DFT results

We ran r²SCAN+rVV10 on the (0001) rhombohedral BiGeTe3 surface (R-3) and found that its E_surf is 0.14 J/m2.

We ran r2SCAN on Tm2Sn2O7 (Fd-3m) and found that its formation energy per atom is -2.88 eV atom⁻¹.